Simulation summary

Compound	Symmetry	Case	Functional	Binding energy of the lowest singlet exciton by the Bethe-Salpeter equation [eV]	Height of the first bright exciton above the lowest singlet [meV]	Separation of the lowest singlet from the first that isn't dark [meV]	Total oscillator strength of the first bright exciton [per nm³]	Best-polarised oscillator strength of the first bright exciton [per nm³]	Height of the lowest singlet exciton above the lowest triplet [meV]
Na2(BF4)(BH4)	P1	gap: G0W0	the Bethe-Salpeter equation (on r2SCAN's bands)	1.738	0.000	0.000	4.32	12.9	402.9